{"formula": "NaLiO2", "sg": "P63/mmc", "case": "(11-20) surface, 6.6 Å film", "xc": "r2SCAN+D4", "calculated smallest direct gap [eV]": 2.440}
{"formula": "CaNb2Ru3", "sg": "P4/mmm", "case": "Mn substituting for Ru (14-fold site), 1 in 12", "xc": "MS-B86bl", "remark": "doubtful: it includes the strain energy of another functional's geometry", "energy of substitution [eV]": 0.40}